DFT results

When the gas-phase reaction Ta(SiMe3)F4 → TaF4 + SiMe3 is calculated with PBE0-D3(BJ), the Ta-Si distance to the leaving ligand in the reactant is 2.653 Å, the total Wiberg-Mayer bond order to the leaving ligand is 0.85, the relaxed force constant of the bond that breaks is 131 N/m, the Bader charge on the leaving ligand in the reactant is 0.16 e and the electronic dissociation energy to unrelaxed fragments is 267 kJ/mol.